Calculations on the post-reaction complex of the gas-phase protolysis AlF3 + HBr → AlBrF2 + HF (2S+1 = 1) with r2SCAN-D4//ωB97X-D3(BJ) (remark: not checked against measurements) yield an enthalpy relative to the separated reactants at 298 K of -39.6 kJ mol⁻¹.